First-principles data

MS1 predicts that the (110) surface of VWMoRu (F-43m) (10.8 Å film) has a density of states within about 0.2 eV of the Fermi level of 0.817 states/eV per atom.
HLE17 gives trigonal ZrBaAs2O8 (P-3) a calculated widest gap near the Fermi level of 4.389 eV and a calculated gap between filled and empty levels of 4.389 eV.